Computed values

Q: What does DFT (PBEsol) give for Al GB diffusion in fcc Cu (along the Σ3(111)[1-10] STGB) (remark: the same calculation in r2SCAN missed its lab check)?
A: The ΔE for moving the solute from its most stable bulk Cu site to the segregation site (negative = downhill) is 0.00 eV.